Calculated properties

RPA@r²SCAN run on NiAlSb in F-43m finished: formation energy = -0.4 eV per atom
MACE-MPA-0 (machine-learned potential) run on Co2Ni2Ga3Hg in Fmmm finished: formation energy = -0.1 eV per atom
MS1 run on Cd3S2Te in Imm2 finished: formation energy = -0.6 eV per atom
r²SCAN+D3(BJ) run on Mo3S3Se2Te in P3m1 finished: formation energy = -0.8 eV per atom
PBEsol run on Rb2InGaH4 in Amm2 finished: formation energy = -0.2 eV per atom
r2SCAN run on NbNi6Ge in P-6m2 finished: formation energy = -0.2 eV per atom
r2SCAN run on Cs2SrMgBr6 in Fm-3m finished: formation energy = -2.2 eV per atom
optB86b-vdW run on Al6BAs7 in R3m (remark: doubtful: it includes the strain energy of another functional's geometry) finished: formation energy = -0.3 eV per atom